First-principles data

crystal & space group & method & G-modulus [GPa] & Young's modulus E [GPa] & lateral contraction ratio ν & crystal density [g cm⁻³] & hydrostatic bulk modulus [GPa] & universal anisotropy index A^U \\
\hline
tetragonal Sn$_2$AgPtBa & P4/nmm & r2SCAN & 28.7 & 76.0 & 0.33 & 8.88 & 72.6 & 0.36 \\
BaCo3(P2O7)2 & P21/c & r2SCAN+U & 46.4 & 119 & 0.28 & 4.13 & 89.7 & 0.25 \\